First-principles data

Q: What does r2SCAN-D4/SMD//B3LYP-D4 give for Si-H bond cleavage in Si(SiH3)3-H (Si cluster model) by aqueous F⁻ (explicit solvation by 4 further H2O, 1 mol dm⁻³ etchant, direct mechanism involving no adduct, as an alternative to the lowest route found) (remark: this method missed its lab check)?
A: The activation free energy at 25 °C (largest rise from the reactants or any earlier minimum) is 122.7 kJ/mol.

Task: estimate the r2SCAN result for Ag on C's site in C in Fd-3m (net spin 1 μB at charge +2 and 2 μB at charge +1) (remark: the spin is unsure; the carrier changes its orbital on the way; from an extrapolated curve; such barriers missed their lab check, and real ones can be far lower).
Answer: classical barrier for hole capture at charge state +1 (configuration-coordinate diagram) 0.01 eV

Q: What does r2SCAN+rVV10 on rescaled rev-vdW-DF2 geometries give for one Ag atom filling a single Ni vacancy 1.6 Å beneath the Ni/Si-terminated (010) facet of NiSi (shortest axis b, longest axis c) (remark: the same calculation in rev-vdW-DF2 missed its lab check on pure metals; metastable, as the impurity lies lower away from the site)?
A: The Ag-on-Ni substitutional formation energy E_form with chemical potentials from the elemental solids (Ni ferromagnetic) is 2.41 eV and the segregation energy ΔE_seg referenced to a like site 5.0 Å beneath the surface (negative values favour this site) is -0.09 eV.

Q: What does PBEsol on HSE06 geometries give for a magnesium dopant on a silicon site in 3C-silicon carbide (3C polytype, charge -1, spin 1/2, about C3v symmetry, nucleus: C with 3 Si at 1.86 Å and 1 Mg at 2.20 Å, with the most spin)?
A: The isotropic ¹³C hyperfine coupling constant is 31.5 MHz, the b(¹³C) (where A∥ = a + 2b) is 39.2 MHz and the Voronoi atomic spin population ρ is 0.417 electrons.

Task: estimate the r2SCAN with a full core hole result for an O atom (of a hydroxyl; neighbours In at 2.24 Å (which has 6 O), In at 2.25 Å (6 O), In at 2.25 Å (5 O); H at 0.977 Å; 0.98 Å from the defect) at interstitial H (charge +1; as a hydroxyl; nearest metals In at 2.8 Å, In at 2.8 Å, Ga at 2.8 Å, In at 2.9 Å and Ga at 2.9 Å) in low-density amorphous structure of InGaZnO4 at 4.75 grams per cubic centimetre (broadening of 1 eV, energy axis shifted so the ZnO peak matches experiment) (remark: such values missed their lab check; a learned potential made the glass).
Answer: O K-edge absorption onset at a cross section of 0.25 Mb 533.49 eV, intensity-weighted mean energy of the O K-edge absorption (528–548 eV) 539.05 eV, O K-edge NEXAFS peak position (1st of 2) 536.0 eV and hν at the 2nd of 2 O K-edge absorption maxima 538.7 eV

Task: estimate the PBEsol on HSE06 geometries result for a fluorine dopant on an oxygen site paired with antisite nitrogen on the oxygen sublattice in sinoite (disilicon dinitride oxide) (charge +1, spin 1/2, about Cs symmetry, nucleus: N with 2 Si at 1.70 Å, part of the defect and with the most spin).
Answer: a_iso(¹⁴N) 19.0 MHz, nitrogen-14 anisotropic hyperfine parameter (A∥ − a)/2 32.3 MHz, ¹⁴N quadrupole coupling constant e²qQ/h 4.47 MHz and Voronoi atomic spin population ρ 0.707 electrons

Task: estimate the r2SCAN+rVV10 result for Ba-Ta co-doped m-HfO2 (P21/c), 3.12 cat% Ba and 6.25 cat% Ta (stress-free, Hf29Ta2BaO64 SQS supercell, one configuration).
Answer: average effective coordination number of Ta 6.7, mean Ta bond length 2.046 angstrom, average effective coordination number of Hf 6.7, mean Hf bond length 2.127 angstrom, average effective coordination number of Ba 6.7 and mean Ba bond length 2.470 angstrom

Q: What does r2SCAN+rVV10 give for SiHMe3 adsorbed on bare GaN(10-10) (coverage 1.01 × 10¹⁴ cm⁻², molecular state) (remark: at best metastable, as a reacted form is lower in r2SCAN+rVV10)?
A: The surface deformation energy is 0.06 eV, the E_def(adsorbate) is 0.09 eV, the adsorbate-surface interaction energy E_int at the adsorbed geometry is -1.08 eV and the nonlocal correlation contribution to the adsorption energy (dispersion) is -0.34 eV.

Q: What does transition-state theory on HSE06-D3(BJ)//r2SCAN+rVV10 give for the reaction H* + H* → H2(g) (recombinative desorption) at two top atoms that face each other across a trough (Ge-H and Sn-H) on H-terminated Ge(110) (1.36 nm² slab cell) (remark: r2SCAN+rVV10 missed its lab check on barriers)?
A: The log₁₀ of the first-order rate constant for barrier crossing at 300 °C, in s⁻¹ is 2.0, the log₁₀ of the first-order rate constant for barrier crossing at 400 °C, in s⁻¹ is 3.9 and the log₁₀ of the first-order rate constant for barrier crossing at 500 °C, in s⁻¹ is 5.3.

Task: estimate the r2SCAN result for a near-interfacial V_Si center in a SiO2-on-Si(111) stack (Si region, 1.9 Å from interface no. 1, 4 Si in the site's first coordination shell, εF at the Si valence band top, atoms exchanged with elemental Si) (remark: one site in one model; the carrier is trapped on other atoms nearby; not checked against measurements).
Answer: defect formation energy E_f for q = -2 4.74 eV

Q: What does ωB97M-V/C-PCM//B3LYP-D4 give for aqueous-phase scission of the silicon–oxygen bond in SiF3-OSi(OH)3 (a molecular model for SiO2) by H2O2 (whose oxygen–oxygen bond stays intact) (3 additional explicit H₂O, etchant at 1 mol L⁻¹, associative reaction path) (remark: this method missed its lab check; the change with temperature is unreliable)?
A: The decadic logarithm of the Eyring–Polanyi rate per bond in s⁻¹ at 80 °C with etchant at 1 mol dm⁻³ is 1.4.

Task: estimate the PBEsol on HSE06 geometries result for a nitrogen dopant on an oxygen site paired with a zirconium dopant on a hafnium site in monoclinic hafnium oxide in P21/c, no. 14 (charge +2, spin 1/2, on the O site with 3 Hf at a mean 2.08 Å, about C1 symmetry, nucleus: Hf with 7 O at 2.06 to 2.28 Å, 3.09 Å from the atom with the most spin).
Answer: Voronoi atomic spin population ρ 0.007 electrons

Q: What does RPBE//rev-vdW-DF2 give for the reaction Ti(N(CH3)2)2Cl2* → Ti(CH3NCH2)(N(CH3)2)Cl2* + H* on Al-terminated Al3Ti(110) precovered with 17.1 Al per nm² (simulation cell of 1.4 nm² in the surface plane)?
A: The transition-state energy relative to the gas-phase reactant is 1.74 eV.

Q: What does r2SCAN give for a Zn atom (bonded to 3 O; 3.15 Å from the defect) at an O vacancy with one H 2.7 Å away (charge -1; as H on metal; the missing O was bonded to 1 In, 1 Ga and 1 Zn; the metals nearest to the vacant site are Ga at 1.6 Å, Zn at 1.7 Å, In at 2.3 Å, Zn at 3.2 Å and Zn at 3.7 Å) in amorphous indium gallium zinc oxide with an atomic ratio of In:Ga:Zn = 5:1:6 (remark: not checked against measurements; a learned potential made the glass; it may ionize in a larger cell; metals trap two of the electrons, and in HSE06 such forms are almost never as stable as charge +1; without the cell's charged background, about 0.2 eV higher per unit of positive charge; with the core hole its sign may differ)?
A: The initial-state ΔBE(Zn 1s) vs. the Zn mean in the defect-free film is 0.54 eV and the Zn 1s binding energy shift in the initial-state approximation, relative to the same atom without the defect is -0.07 eV.

Task: estimate the RPBE//rev-vdW-DF2 result for the reaction Zr(N(CH3)2)2* → Zr(N(CH3)2)* + N(CH3)2* on Al-terminated D023-ZrAl3(110) (remark: a much lower path may exist; no saddle was found on the path).
Answer: energy of the highest point on the proposed path relative to the adsorbed reactant 1.06 eV

As measured, Ni (Fm-3m) has a work function of 5 eV (approximate, surface before oxidation).
Q: What does r2SCAN+rVV10 on rescaled PBEsol geometries give for the (7 0 1) surface of nickel in Fm-3m, no. 225 (vicinal to (100), no surface reconstruction) (remark: not checked against measurements)?
A: The E_vac − EF is 4.85 eV.

Q: What does r2SCAN give for a Ga atom (with a share of the trapped electrons; neighbours O at 1.90, 1.90 and 1.91 Å; nearest metal In at 2.65 Å; 1.7 Å from the defect) at an O vacancy holding one H (charge -1; as H on metal; the missing O was bonded to 1 In and 2 Ga; nearest metals Ga at 1.7 Å, In at 1.8 Å, Ga at 2.2 Å, Ga at 3.2 Å and Ga at 3.3 Å) in a-InGaO (In:Ga = 1:5) (remark: such values missed their lab check; a learned potential made the glass; metals trap two of the electrons, and in HSE06 such forms are almost never as stable as charge +1; the sign means little, as η is near 1)?
A: The ⁷¹Ga QCC (C_Q) is -16.1 MHz and the EFG asymmetry parameter η is 0.94.

Q: What does r2SCAN molecular dynamics give for the recoil ejection of F from the surface of non-crystalline Al2O3 with F, in reconstructed form (one trajectory with 9.44 eV imparted along the outward normal to F lying 1.58 Å below the uppermost atom and held to the surface by 2 F-Al bonds, 1.11 nm² surface cell at 0 K) (remark: a learned potential made the glass)?
A: The displacement of F along the outward surface normal after 60.2 fs is 3.57 angstrom.

Q: What does HSE06 + transition-state theory with r2SCAN prefactors give for H interstitial in amorphous In-Ti-O (In:Ti = 5:1) (independent structural model 6 with 155 atoms) (remark: a learned potential made the glass; the activation energy is too high, to judge by measurements on In-Ga-Zn oxides)?
A: The log10(D [cm²/s]) (q = +1, T = 100 °C) is -18.8, the log10(D [cm²/s]) (q = +1, T = 200 °C) is -14.9, the log10(D [cm²/s]) (q = +1, T = 300 °C) is -12.5 and the log10(D [cm²/s]) (q = +1, T = 400 °C) is -10.8.

Q: What does rev-vdW-DF2 give for SiH2CH3 on Si-terminated NbSi2(10-12) with 13.7 preadsorbed Si atoms per nm² (simulation cell of 1.53 nm² in the surface plane) (remark: the layer has a lower arrangement that the search missed)?
A: The q_ads (Bader) is 0.16 e, the ΔΦ_ads is -0.23 eV and the highest-frequency harmonic mode of the adsorbate is 3020 cm⁻¹.

Task: estimate the LAK on r2SCAN geometries result for a Ga atom (bonded to 5 O at 1.85 to 2.25 Å) in amorphous In-Ga oxide (In:Ga = 1:1) (defect-free, quenched sample 5) (remark: such values missed their lab check; a learned potential made the glass).
Answer: ⁷¹Ga QCC (C_Q) -12.2 MHz

Task: estimate the harmonic transition-state theory on rev-vdW-DF2 result for the reaction SiH3CH3* → CH3* + SiH3* on Si-terminated MnP-type RhSi(011) (axes b < a < c) precovered with 8.8 Cl per nm² (simulation cell of 1.58 nm² in the surface plane) (remark: this method missed its lab check on clean surfaces' barriers; the saddle has no imaginary mode on a rigid slab).
Answer: log10 of the reverse reaction rate per site in s⁻¹ at unit coverages and 300 °C 1.9 and log10 of the reactive sticking coefficient at 300 °C, neglecting site blocking by the layer -9.6

Q: What does r2SCAN give for W at the Rh(111)/TiN(001) coincidence interface (most favorable segregation site, 1 solute per 1.00 nm², supercell with 16:11 surface cells, rotation angle 4.3°, in-plane strains in TiN of 2.4% and -0.8%) (remark: an idealized interface, with no sites tried inside the TiN)?
A: The minimum W-Rh distance from the solute is 2.61 angstrom, the Bader charge of the W solute is 1.18 e, the Hirshfeld spin moment of the W solute is 0.00 μB and the W solute Voronoi volume is 13.8 Å3.

Task: estimate the r2SCAN on r2SCAN+rVV10 geometries result for a Cl atom (bonded to Cl, and to O of the surface) of intact adsorbed Cl2 on hydroxylated wurtzite ZnO(0001) (5.6 bridging OH/nm²) (coverage 0.92 × 10¹⁴ cm⁻²) (remark: the slab has an unscreened polarization field; partly dissociated, with a bond stretched by over 18%; at best metastable, as a reacted form is lower; a bond of the surface opens; less sure, as electrons probably drifted into a level that the hole pulls down).
Answer: net Bader charge of the core-ionized chlorine atom, core-hole charge included 0.32 e and ΔN_Bader of the adsorbate (core-hole state minus ground state, overestimates charge transfer) 0.62

Q: What does HSE06 on r2SCAN geometries give for a Ga atom (bonded to 5 O; 2.88 Å from the defect) at interstitial H (charge -1; as H on metal; nearest metals Ga at 1.7 Å, In at 2.3 Å, Ga at 2.9 Å, Ga at 3.2 Å and In at 3.3 Å) in a-InGaO (In:Ga = 3:1) (remark: such values missed their lab check; a learned potential made the glass; usually not the lowest form at this charge; the sign means little, as η is near 1)?
A: The ⁷¹Ga QCC (C_Q) is -12.2 MHz.

Q: What does transition-state theory on RPBE//r2SCAN+rVV10 give for the etch step (*Ge)2(*GeH)GeCl + HCl(g) → (*Ge)2GeCl2 + *GeH2 (HCl breaking the Ge-Ge dimer bond) on Ge(100)-(2×1), with one H on each dimer atom (1.28 nm² cell) (remark: r2SCAN+rVV10 missed its lab check on barriers)?
A: The log10(r/s⁻¹) for barrier crossing per vacant site from the gas at 1 Torr and 25 °C is -24.6, the log10(r/s⁻¹) for barrier crossing per vacant site from the gas at 1 Torr and 250 °C is -12.7 and the log10(r/s⁻¹) for barrier crossing per vacant site from the gas at 1 Torr and 600 °C is -6.2.

Q: What does ωB97M-V//ωB97X-D3(BJ) give for the Sb(N(CH3)2)2(SiH3) + SiH3N(CH3)2 product channel of the gas-phase Sb(N(CH3)2)3 + Si2H6 reaction (remark: not checked against measurements)?
A: The ΔH_rxn at 298 K is -48.0 kJ/mol, the Gibbs free energy of reaction at 100 °C and 1 bar is -59.6 kJ/mol, the Gibbs free energy of reaction at 200 °C and 1 bar is -62.6 kJ/mol, the Gibbs free energy of reaction at 300 °C and 1 bar is -65.5 kJ/mol and the Gibbs free energy of reaction at 400 °C and 1 bar is -68.4 kJ/mol.

Q: What does r2SCAN give for a boron dopant on a silicon site paired with a silicon-site vacancy in zinc blende Si0.5Ge0.5 in F-43m, no. 216 (atomically ordered alloy, net magnetization 1 μB/cell (q = -2), 0 μB/cell (q = -3)) (remark: the spin is unsure; the same atoms are lower as another defect; the pair isn't bound at some charges; one charge would lose its carrier to a band; such values missed their lab check)?
A: The E(q = -2, Req of q = -3) − E(q = -2, Req of q = -2) is 0.10 eV, the Huang–Rhys S of the final charge state -2 after a vertical transition at the geometry of charge state -3 is 8.7, the ħΩ (charge -2, -2/-3 configuration coordinate) is 11 meV, the E(q = -3, Req of q = -2) − E(q = -3, Req of q = -3) is 0.12 eV, the Huang–Rhys S of the final charge state -3 after a vertical transition at the geometry of charge state -2 is 11 and the ħΩ (charge -3, -2/-3 configuration coordinate) is 11 meV.

Task: estimate the optB88-vdW//rev-vdW-DF2 result for Ti(N(CH3)2)4 adsorbed on Si-terminated C54-TiSi2(111) precovered with 3.9 N(CH3)2 per nm² (1.82 nm² cell) (remark: the same calculation in rev-vdW-DF2 missed its lab check on clean surfaces; the search may have missed a lower arrangement of the layer).
Answer: binding energy to the surface (negative if bound) -0.86 eV

Q: What does HSE06 on r2SCAN geometries give for an H atom (neighbours Zn at 1.63 Å (which has 3 O), Zn at 1.70 Å (3 O); nearest O at 2.79 and 2.89 Å) at an O vacancy holding one H (charge 0; as H on metal; the missing O was bonded to 4 Zn; nearest metals Zn at 1.8 Å, Zn at 2.2 Å, Zn at 2.8 Å, Zn at 2.9 Å and In at 3.4 Å) in amorphous In-Ga-Zn oxide (In:Ga:Zn = 1:3:6) (remark: a learned potential made the glass; it may ionize in a larger cell; this form is never the stable one in HSE06)?
A: The l = 0 component of the spin population in the atom's PAW augmentation sphere is 0.003 electrons.

Q: What does r2SCAN give for an O atom (bonded to 2 In, 1 Ga and 1 Zn; 2.91 Å from the defect) at an O vacancy holding one H (charge +1; as H on metal; the missing O was bonded to 2 In and 1 Ga; nearest metals Ga at 1.7 Å, In at 2.4 Å, In at 2.6 Å, In at 3.3 Å and In at 3.6 Å) in amorphous indium gallium zinc oxide with an atomic ratio of In:Ga:Zn = 4:1:1 (remark: not checked against measurements; a learned potential made the glass; without the cell's charged background, about 0.2 eV higher per unit of positive charge; with the core hole its sign may differ)?
A: The initial-state ΔBE(O 1s) vs. the O mean in the defect-free film is 0.09 eV and the O 1s binding energy shift in the initial-state approximation, relative to the same atom without the defect is 0.02 eV.

Q: What does ωB97X-D3(BJ) give for an intermediate of the gas-phase ligand exchange NiCl2 + Al(C2H5)3 → Ni(C2H5)Cl + Al(C2H5)2Cl (triplet, with both the old and the new bonds)?
A: The entropy minus the summed entropies of the isolated reactants, all at 1 bar and 298 K is -173.6 J/(mol K), the Ni–Al distance for the extra bond between the two reactants is 2.29 angstrom, the Mayer bond order for the additional inter-reactant Ni-Al bond is 0.31, the Ni–C distance for the extra bond between the two reactants is 2.19 angstrom, the Mayer bond order for the additional inter-reactant Ni-C bond is 0.48 and the Hirshfeld fragment charge (first reactant) is -0.20 e.